formula & case & functional & mean lateral stress (at the highest normal stress, tension positive) [GPa] & shear stress on the boundary plane (at the highest normal stress) [GPa] \\
\hline
interstitial C at the Σ9 (114)[1-10] symmetric tilt grain boundary in bcc Mo & one C atom per 0.21 nm² of boundary, pulled along its normal at 0 K with the lateral lattice held, 36-site bicrystal 4.5 Å across at its narrowest with boundaries 14 Å apart & r²SCAN & 22.9 & 0.0 \\
Σ3 (111)[1-10] symmetric tilt grain boundary in fcc Ir & tension normal to the boundary at 0 K, lateral lattice fixed, 12-site bicrystal, minimum width 2.7 Å, boundary spacing 13 Å, 450 eV cutoff & r²SCAN & 15.3 & 0.0 \\
Σ7 (321)[-111] symmetric tilt grain boundary in fcc Al & tension normal to the boundary at 0 K, lateral lattice fixed, 52-site bicrystal, minimum width 4.9 Å, boundary spacing 14 Å, 450 eV cutoff & r²SCAN & 6.3 & 0.0 \\